| compound | symmetry | functional | result |
|---|---|---|---|
| Ta5Mo3 | C2/m, #12 | r²SCAN | Ta 5d electron count per atom (filled states) 3.9; band center ε_5d − E_F of occupied Ta states -1.99 eV; Mo 4d electron count per atom (filled states) 5.3; band center ε_4d − E_F of occupied Mo states -2.06 eV |
| Y5SbAs4 | I4/m | r²SCAN+rVV10 | Y 4d electron count per atom (filled states) 1.9; Sb 5s electron count per atom (filled states) 1.5; band center ε_5s − E_F of occupied Sb states -9.11 eV; Sb 5p electron count per atom (filled states) 3.9; band center ε_5p − E_F of occupied Sb states -2.15 eV; As 4s electron count per atom (filled states) 1.5 |